{"compound": "cubic InP", "space_group": "F4̄3m", "system": "C-Se pair (C_P–Se_P), in the q = 0 charge state", "method": "r2SCAN meta-GGA", "Bader partial charge q on one indium atom lying 1.4 Å from the defect center [e]": 0.91, "mean QTAIM charge q(In) of 2 atoms 3.0 Å from the centre of the defect [e]": 0.90, "mean QTAIM charge q(In) of 2 atoms 3.4 Å from the centre of the defect [e]": 0.85, "mean QTAIM charge q(P) of 2 atoms 3.6 Å from the centre of the defect [e]": -0.83, "Bader partial charge q on one indium atom lying 4.1 Å from the defect center [e]": 0.89, "Bader partial charge q on one indium atom lying 4.6 Å from the defect center [e]": 0.85}